First-principles data

crystal  symmetry  theory  total width of the hyperbolic ranges [cm⁻¹]  lowest optical vibration [cm⁻¹]
BiAlB$_2$O$_6$  C2  r²SCAN+D3  482  123